Q: What does harmonic transition-state theory on optB88-vdW//rev-vdW-DF2 give for the decomposition of surface-bound MoOCl4 to surface-bound MoCl4 and O on Mo(110) with 14.3 coadsorbed Al atoms per nm² (slab cell with a surface area of 1.12 nm²) (remark: the same calculation in rev-vdW-DF2 missed its lab check on clean surfaces' barriers; the saddle has no imaginary mode on a rigid slab; may be too fast, as any rise to the separated fragments isn't counted)?
A: The log₁₀ of the surface reaction probability per collision from the gas phase at 300 °C is 0.0.

Q: What does r2SCAN-D4/SMD//B3LYP-D4 give for the aqueous etch step in which OH⁻ breaks the Si-O bond of the SiH(CH3)2-OSiH3 cluster (a model for a silylated oxide or low-k layer) (microsolvated by 3 extra waters, 1 mol/L etchant, associative route) (remark: this method missed its lab check; the change with temperature is unreliable)?
A: The log₁₀(k_TST/s⁻¹) per bond (80 °C, [etchant] = 1 M) is 3.4.